DFT results

Task: estimate the WC result for cubic lead titanate (No. 221) (at 8 GPa).
Answer: hole conductivity effective mass (directional harmonic mean) 0.394 m₀

Q: What does PBEsol give for SnGe (F-43m)?
A: The polycrystalline shear wave velocity is 2.322 km/s and the θ_D^el is 250.7 K.